{"compound": "monoclinic HgS3SnTe2Zn3", "space_group": "Cm", "method": "GGA-PBEsol", "remark": "without LO-TO splitting", "highest phonon wavenumber at q = 0 (without LO–TO splitting) [cm^-1]": 318}